DFT results

| formula | space group | system | method | work function [eV] |
|---|---|---|---|---|
| TaNb2C2 | R-3m | (11-20) surface, thickness t = 4.7 Å | HSE | 3.5 |
| Ca3PbH2 | Cmcm | (110) surface, thickness t = 6.9 Å | r²SCAN | 3.0 |
| TiIrGe | Pnma | (001) surface, 11.0 Å film | mBEEF | 4.4 |
| Ba2Au5Ga | I4mm | (100) surface, thickness t = 9.8 Å | GGA-PBEsol | 3.9 |
| HfAgGe2 | P4/nmm | (101) surface, thickness t = 10.7 Å | GGA-PBEsol | 4.9 |
| Ni2AuSn2Sb2 | R-3m | (0001) surface, thickness t = 8.8 Å | LDA | 4.6 |
| Hf6In2N | P-3m1 | (10-10) surface, thickness t = 10.8 Å | HSE | 4.1 |
| Ti2WB2 | - | (100) film, about 9 Å thick (on the ordered crystal's own axes), with Zr for the outermost Ti | SG4 | 3.3 |
| Ba2YS3 | C2/m | (010) surface, 6.3 Å film | GGA-PBEsol | 2.7 |
| NbRuAu | Cmcm | (100) surface, thickness t = 9.2 Å | GGA-PBEsol | 4.3 |
| AgAu3Sn | C2/c | (110) surface, thickness t = 9.1 Å | HISS | 4.7 |
| VWRu | - | (100) film, about 8 Å thick, with Ni for the outermost Ru | GGA-PBEsol | 3.9 |